Calculated properties

Q: What does r²SCAN give for the Σ49 (853)[-111] symmetric tilt grain boundary in bcc Ta?
A: The shortest Ta-Ta distance is 2.61 Å.